First-principles data

Compound  Space group  Theory  Bulk modulus [GPa]
Rb₂Ag₂TiSe₄  C222  DFT (PBEsol)  26